Simulation summary

At the r2SCAN+rVV10 level, NiMnO2(OH)2 (C2/m) shows a modulus of rigidity (G) of 45 GPa and an E of 121 GPa.
According to r²SCAN, B4CO4 (Cc) has a modulus of rigidity (G) of 230.3 GPa and an E of 537 GPa.
At the r2SCAN+rVV10 level, Sr3UO6 (P2_1/c) shows a modulus of rigidity (G) of 46 GPa and an E of 120 GPa.
At the r2SCAN+rVV10 level, Cd13Sb10 (P-1) shows a modulus of rigidity (G) of 21 GPa and an E of 55 GPa.
According to r2SCAN+rVV10, Cs5Nb2S4Br9 (Immm) has a modulus of rigidity (G) of 7 GPa and an E of 19 GPa.
According to r2SCAN+rVV10, RbCd4Sb3 (Cmcm) has a modulus of rigidity (G) of 14 GPa and an E of 37 GPa.
At the GGA-PBE level, LaOs2B2 (Fddd) shows a modulus of rigidity (G) of 62 GPa and an E of 169 GPa.
According to r²SCAN, NaPb2IO6 (P2_1/c) has a modulus of rigidity (G) of 27.7 GPa and an E of 73 GPa.